Computed values

compound & space group & case & theory & remark & result \\
\hline
hafnium zirconate (HfZrO$_4$) & Pc, monoclinic & W-on-Hf substitution, total magnetic moment 3 μB for q = -1 and 2 μB for q = -2 & DD-r2SCAN & one charge is never the lowest (negative U) & ΔQ (-1/-2) 3.80 amu^½ Å; maximum atomic displacement between charge states -1 and -2 0.25 angstrom \\
thermal ALD of Ru on Ru(0001) from Ru(cymene)(tmm), then O2, then NH3 & - & doses: 10 Pa for 2 s then 100 Pa for 10 s then 100 Pa for 10 s, with 5 s purges, cymene: p-cymene, tmm: trimethylenemethane & a mean-field microkinetic model on r2SCAN+rVV10//rev-vdW-DF2 (worse than guessing on published processes) & this model missed its lab check; the model has no sink for the precursor's carbon, so any that stays limits growth; self-limited growth, with solid RuO2 favoured & net Ru loading per cycle at T = 300 °C 1.1 atoms/nm² \\
amorphous-phase InGaZnO$_4$ & - & O atom (bonded to 1 Ga and 3 Zn; 3.14 Å from the defect) at an O vacancy (charge +2; the missing O was bonded to 1 Ga and 3 Zn; nearest metals Zn at 2.1 Å, Zn at 2.1 Å, Ga at 2.1 Å, Zn at 2.3 Å and Ga at 3.1 Å) & HSE06 on r2SCAN geometries & such values missed their lab check; a learned potential made the glass & ¹⁷O quadrupolar coupling constant C_Q 1.89 MHz \\
zirconium oxide (ZrO$_2$) & P4$_2$/nmc, tetragonal & Ga-on-Zr substitution & DD-RSH-CAM & this method missed its lab check & highest stable charge state 1 e; q$_{min}$ (lowest stable charge state) -3 e \\
wurtzite GaN with In on 33.3% of the cation sites & - & (0001) film at +3% biaxial strain, one quasi-random Ga32In16N48 cell, lowest unconstrained path found for polarization reversal in 48 formula units & HSE06 on r2SCAN+rVV10 geometries & - & theoretical VBM–CBM gap (at the transition state) 1.8 eV \\
substitutional Al on the Ru site of the Σ9(221)[1-10] symmetric tilt grain boundary in CsCl-type RuAl & - & 3.75 at/nm² of solute & PBEsol + Landauer transport & the same calculation in r2SCAN missed its lab check on pure metals' clean boundaries; may not be converged & solute-induced increase in specific grain boundary resistance 0.957 fΩ m²; specific resistance (resistance × area) 1.78 fΩ m²; average probability of electron reflection 71.0 %; Landauer conductance per unit area 0.3998 ×10¹⁵ S/m² \\
Re in bcc Mo at the Σ = 3 symmetric tilt boundary, GB plane (111), rotation axis [1-10] & - & solute coverage of one atom per 0.69 nm² & r2SCAN meta-GGA & not checked against measurements & E(solute at its most stable site on either fracture surface) − E(solute on a substitutional site in bulk Mo) -0.27 eV \\
one Bi atom on free-standing graphene with a six-atom hole (one ring) whose 6 rim atoms are replaced by O & - & - & HSE06+rVV10 on r2SCAN+rVV10 geometries & not checked against measurements; the top is a crossing of two electronic states & E$_b$ for penetration through the sheet, from the landing site 1.40 eV \\
an isolated pair of neutral Ne and Sc atoms & - & lowest electronic state found, spin-unrestricted & scalar-relativistic r2SCAN & - & mean-square total spin ⟨S²⟩ at a distance of 1.5 Å 0.79; mean-square total spin ⟨S²⟩ at a distance of 1.6 Å 0.81; mean-square total spin ⟨S²⟩ at a distance of 1.8 Å 0.88; mean-square total spin ⟨S²⟩ at a distance of 2 Å 0.96; mean-square total spin ⟨S²⟩ at a distance of 2.2 Å 1.22; mean-square total spin ⟨S²⟩ at a distance of 2.4 Å 1.23 \\
initially clean Cu(111) with 4.6 Cl atoms added per nm² & - & recoil ejection of Cl from the surface, primary knock-on atom Cl in the topmost position, 3 Cl–Cu bonds to the slab, directed along the normal toward vacuum, 0.66 nm² cell, 0 K & r2SCAN molecular dynamics & this method missed its lab check on differences between elements' cohesive energies; from the kinematics of one elastic head-on hit from behind, so not a sputtering threshold & binary-collision lower limit on the He ion energy needed for the threshold recoil 9.87 eV; binary-collision lower limit on the Ne ion energy needed for the threshold recoil 3.89 eV; binary-collision lower limit on the Ar ion energy needed for the threshold recoil 3.61 eV; binary-collision lower limit on the Kr ion energy needed for the threshold recoil 4.31 eV; binary-collision lower limit on the Xe ion energy needed for the threshold recoil 5.37 eV; threshold electron energy for knock-on ejection 55.1 keV \\
gas-phase dissociative electron attachment e⁻ + AlH3(PMe3) → AlH2(PMe3) + H⁻ & - & - & PBE0-D3(BJ)//ωB97X-D3(BJ) & not checked against measurements & thermochemical threshold at 0 K 2.80 eV \\
gaseous InCl2(StBu) & - & name: (tert-butanethiolato)dichloroindium & binary-encounter-Bethe (BEB) theory on Hartree-Fock orbitals with an ωB97M-V threshold & not checked against measurements & total electron-impact ionization cross section at 70 eV 23.0 Å²; total electron-impact ionization cross section at 100 eV 22.3 Å²; total electron-impact ionization cross section at 200 eV 17.7 Å²; total electron-impact ionization cross section at 500 eV 10.4 Å²; total electron-impact ionization cross section at 1000 eV 6.34 Å² \\
CCHCHC adsorbed on Si/Ti-terminated C54-TiSi2(131) (axes a < b < c) & - & - & r2SCAN+rVV10//rev-vdW-DF2 & the same calculation in rev-vdW-DF2 missed its lab check & formation energy (reference species: CH$_4$(g), H$_2$(g)) 4.90 eV \\
relaxed-Si$_{0.5}$Ge$_{0.5}$(001)/SiO$_2$ heterostructure & - & Ge dangling bond (backed by two Si and one Ge) (charge -1; 0.3 Å into the Si0.5Ge0.5 from the interface; nearest its centre are Ge at 0.0 Å, Si at 2.4 Å and Si at 2.5 Å) in a stack & PBEsol on HSE06 geometries & atoms' shifts narrowly missed their lab check; one small model of the interface; the alloy is an ordered stand-in & initial-state shift in the 1s binding energy of one oxygen atom caused by the defect centered 3.4 Å away -0.61 eV; initial-state shift in the 1s binding energy of one oxygen atom caused by the defect centered 3.5 Å away -0.60 eV; initial-state shift in the 2p binding energy of one germanium atom caused by the defect centered 3.7 Å away -0.34 eV; initial-state shift in the 1s binding energy of one oxygen atom caused by the defect centered 3.7 Å away -0.29 eV; initial-state shift in the 1s binding energy of one oxygen atom caused by the defect centered 3.8 Å away -0.30 eV; initial-state shift in the 2p binding energy of one silicon atom caused by the defect centered 3.8 Å away -0.33 eV \\
low-cristobalite SiO$_2$(101) with 4.9 F per nm² & - & ligand transfer F* + In(CH3)3 → CH3* + InF(CH3)2, which hands CH3 to a top Si atom (originally bonded to 3 O and 1 F), lateral cell area of 1.63 nm² & r2SCAN+rVV10 & this method missed its lab check on barriers & activation energy E$_a$, referenced to the adsorbed state 0.86 eV; ΔE$_{TS}$ (relative to the separated reactants) 0.37 eV; reverse barrier from the adsorbed products 1.10 eV; overall barrier including desorption (largest rise from any state to a later one) 0.86 eV \\
amorphous oxide of In and Zn in the atomic ratio 1:1 & - & Zn atom (bonded to 4 O at 1.88 to 2.02 Å), defect-free, melt-quenched sample 3 & LAK on r2SCAN geometries & such values missed their lab check; a learned potential made the glass; the sign means little, as η is near 1 & ⁶⁷Zn quadrupolar coupling constant C_Q 16.1 MHz \\
reaction between surface-bound Ta(NH$_2$)Cl$_5$ and one hydrogen adatom to give Ta(NH$_2$)Cl$_4$ and HCl, both adsorbed, on the N-terminated (10-11) face of epsilon-phase TaN & - & - & RPBE//rev-vdW-DF2 & only an estimate, as no saddle converged; a reactant or product has no intact minimum & activation energy E$_a$ (reference: reactants adsorbed separately) 3.53 eV \\
the gas-phase dissociative ionization e⁻ + AsClBr → AsBr + Cl⁺ + 2 e⁻ & - & - & CCSD(T)//ωB97X-D3(BJ) & not checked against measurements & thermochemical threshold at 0 K 15.93 eV \\
neutral Li atom interacting with a neutral Ca atom in vacuum & - & lowest-energy state found, separate α and β spatial orbitals & scalar-relativistic r2SCAN & - & net number of unpaired electrons at 0.3 Å 3; net number of unpaired electrons at 0.35 Å 3; net number of unpaired electrons at 0.4 Å 3; net number of unpaired electrons at 0.45 Å 3; net number of unpaired electrons at 0.5 Å 3; net number of unpaired electrons at 0.6 Å 3 \\
gas-phase reaction Al(CH3)2Br → Al(CH2)Br + CH4 & - & - & ωB97M-V//PBE0-D3(BJ) & not checked against measurements & Δ$_r$H(298 K) 293.6 kJ/mol \\
polar orthorhombic (Pca21) ZrO$_2$ with Yb on 6.25% of the cation sites and compensating vacancies on 1.56% of the O sites & - & σ = 0, single SQS configuration, Zr$_{30}$Yb$_2$O$_{63}$ & r2SCAN+rVV10 & not checked against measurements & arithmetic mean of the Voigt and Reuss bulk moduli 209 GPa; shear modulus G (VRH) 101 GPa \\
vacant O site near the interface of SiO$_2$ on both polar faces of GaN & - & interface 2 between GaN (N face, (000-1)) and amorphous SiO$_2$, 1.4 Å into the SiO$_2$, 2 Si nearest neighbours & TASK & one site in one model; includes a wider rearrangement of the stack; not converged with the cell's size; the same calculation in HSE06 missed its lab check & thermodynamic charge transition level ε(+2/0) referenced to the GaN valence band maximum 2.19 eV \\
amorphous oxide of In and Zn in the atomic ratio 2:1 & - & O atom (bonded to 2 In and 1 Zn; 2.68 Å from the defect) at an O vacancy holding one H (charge +1; as H on metal; the missing O was bonded to 3 In and 1 Zn; nearest metals Zn at 2.2 Å, In at 2.2 Å, In at 2.3 Å, In at 2.3 Å and Zn at 3.4 Å) & HSE06 on r2SCAN geometries & such values missed their lab check; a learned potential made the glass & ¹⁷O quadrupolar coupling constant C_Q 4.35 MHz \\
p-OSG (SiCOH) with 2 CH3 per 3 Si (cell composition Si$_{27}$C$_{18}$O$_{45}$H$_{54}$) & - & one Ar atom, at one supercell's bottleneck, with a closest Ar–H contact of 3.19 Å and its centre 3.16 Å from the nearest atom of the empty host & r2SCAN+rVV10 & not checked against measurements; the glass is a bond-switching model; the top is approximate, as no saddle converged & activation energy of permeability (peak of the lowest-barrier path across the glass, gas-phase reference) -0.10 eV; activation energy for diffusion, from the most stable site to the top of the easiest path through the glass 0.08 eV; permeation-barrier zero-point correction ΔE$_{ZPE}$ 0.00 eV \\